r2SCAN+rVV10 run on orthorhombic CBr2Te4 [Pna2_1] finished: energy of formation = 0.09 eV/atom
BEEF-vdW run on MoPdPt [Cmmm] finished: energy of formation = -0.19 eV/atom
HSE06 hybrid DFT run on hexagonal LaKO2 [P6_3/mmc] finished: calculated smallest direct gap = 5.309 eV
HSE06 hybrid DFT run on orthorhombic Zn2MoTi2Zr [Cmmm], +3% axial strain in the [001] direction finished: calculated band gap = 0.00 eV